Computed values

rev-vdW-DF2//r2SCAN+rVV10 gives the reaction HfCl2* + F* + SiCl4(g) → HfCl3* + SiFCl3(g) at a top Hf atom (originally bonded to 6 F; already out on the surface, 6.3 Å from its lattice site) on fluorinated m-HfO2(-111), F areal density 18.3 × 10¹⁴ cm⁻² (with surface reconstruction, 1.31 nm² surface cell) (remark: not checked against measurements; the surface has many rebuilt forms, and lower ones may exist; the surface is metastable, as it has a lower form) a ΔE_uptake of the ligand of -0.21 eV.